DFT results

When Ge2SbGaTeSe4 (P3m1) is calculated with rVV10 (remark: doubtful: the cell and its end members may not have kept one structure), the energy of mixing from Ge2SbGaTe5 and Ge2SbGaSe5 in the P3m1 structure is 8.940 meV/atom.